Simulation summary

[r2SCAN] a-In–Ga–Zn–O with cation ratio In:Ga:Zn = 2:2:1, Ga atom (bonded to 4 O at 1.83 to 1.86 Å), defect-free, quenched sample 2 (remark: such values missed their lab check; a learned potential made the glass; the sign means little, as η is near 1): ⁷¹Ga quadrupolar coupling constant C_Q = 13.9 MHz, asymmetry parameter η of the electric field gradient tensor = 0.91
[HSE06 on r²SCAN geometries] amorphous phase of InGaZnO4 (270 K/ps quench), Ga atom (with a share of the trapped electrons; neighbours O at 1.87, 1.89 and 1.96 Å; nearest metal In at 2.71 Å; 1.67 Å from the defect) at an O vacancy (charge 0; the missing O was bonded to 1 In and 2 Ga; nearest metals Ga at 1.7 Å, In at 2.0 Å, Ga at 2.1 Å, Ga at 3.0 Å and Zn at 3.3 Å) (remark: such values missed their lab check; a learned potential made the glass): ⁷¹Ga quadrupolar coupling constant C_Q = 19.2 MHz, asymmetry parameter η of the electric field gradient tensor = 0.64